Compound	Symmetry	Method	Computed onset above band gap [eV]	Onset of direct absorption at 10 per μm [eV]	Direct absorption at 589 nm [per μm]	Efficiency of an ideal solar cell 0.5 μm thick by direct absorption [%]
K₃RhO₄	P1̄	r²SCAN shifted to the HSE06 gap	0.08	2.61	0.00	12.5
Tl₅PS₄F₂	Amm2	r²SCAN+rVV10 shifted to the HSE06 gap	0.29	2.86	0.00	11.0